Simulation summary

With PBEsol+D3, we obtain for NaHS (I4/m, #87) (under biaxial strain of -1.2% in the (001) plane) an energy relative to the unstrained cell of 1.251 meV/atom and a mean in-plane stress, positive in tension of -0.815 GPa.
Calculations on Li7TaO6 (R3) (-2.25% biaxial strain in the (11-20) plane, other dimensions held) with SevenNet-0 (machine-learned potential) yield an energy relative to the unstrained cell of 6.739 meV/atom and a mean in-plane stress, positive in tension of -5.287 GPa.
Calculations on NaBC (P63/mmc, #194) (+3% (0001) biaxial strain, out-of-plane dimension fixed) with PBEsol yield an energy relative to the unstrained cell of 27.83 meV/atom and a mean in-plane stress, positive in tension of 14.81 GPa.
With PBEsol, we obtain for Sn2O3 (P21/c) (-1.5% biaxial strain in the (001) plane) an energy relative to the unstrained cell of 4.011 meV/atom and a mean in-plane stress, positive in tension of -3.110 GPa.
Calculations on ordered Sn0.125Ge0.75Si0.125 (I-4, #82) (under biaxial strain of +3% in the (001) plane) with PBEsol yield an energy relative to the unstrained cell of 14.57 meV/atom and a mean in-plane stress, positive in tension of 3.151 GPa.
With r2SCAN, we obtain for ordered Cd0.25Zn0.75Se0.75Te0.25 (Cm, #8) (uniaxial strain ∥ [001]: +3%, transverse dimensions constant) an energy relative to the unstrained cell of 5.772 meV/atom and a uniaxial stress, positive in tension of 2.354 GPa.
With PET-MAD-S 1.6 (machine-learned potential), we obtain for Ti (P6/mmm, #191) (uniaxial strain ∥ [0001]: +1.5%, transverse dimensions constant) an energy relative to the unstrained cell of 2.840 meV/atom and a uniaxial stress, positive in tension of 3.440 GPa.
With PBEsol, we obtain for ordered In0.8Al0.2Sb (I-4m2, #119) (applied [110]–[001] shear of +2.25%) an energy relative to the unstrained cell of 1.436 meV/atom and a shear stress of 0.620 GPa.
With PBEsol+D3, we obtain for gamma-InSe (applied [1-100]–[0001] shear of +1.5%) an energy relative to the unstrained cell of 0.280 meV/atom and a shear stress of 0.220 GPa.
With HSE12, we obtain for Ti2Sn (P63/mmc) (+3% biaxial strain in the (0001) plane, other dimensions held) an energy relative to the unstrained cell of 32.74 meV/atom and a mean in-plane stress, positive in tension of 9.132 GPa.
Calculations on GaAl2N3 (P-3m1, #164) (applied [0001]–[1-100] shear of +3.6%) with PBEsol yield an energy relative to the unstrained cell of 5.693 meV/atom and a shear stress of 5.843 GPa.
Calculations on In2Al5As4P3 (R3m, #160) (under biaxial strain of +1% in the (0001) plane) with PBEsol yield an energy relative to the unstrained cell of 2.188 meV/atom and a mean in-plane stress, positive in tension of 1.493 GPa.
Calculations on zinc-blende BeSe (F-43m) (+4.5% shear strain between [001] and [110]) with PBEsol yield an energy relative to the unstrained cell of 7.129 meV/atom and a shear stress of 2.987 GPa.
Calculations on Mg2Si (Fm-3m, #225) (uniaxial strain ∥ [001]: +1.2%) with r2SCAN yield an energy relative to the unstrained cell of 1.140 meV/atom and a uniaxial stress, positive in tension of 1.430 GPa.
Calculations on r-BN (uniaxial strain ∥ [11-20]: -1.5%) with GFN1-xTB (tight binding) yield an energy relative to the unstrained cell of 5.136 meV/atom and a uniaxial stress, positive in tension of -11.93 GPa.
With CHGNet 0.3.0+D3(BJ) (machine-learned potential), we obtain for MoSSe (Cm, #8) (+2.25% (100) biaxial strain, out-of-plane dimension fixed) an energy relative to the unstrained cell of 14.34 meV/atom and a mean in-plane stress, positive in tension of 4.951 GPa.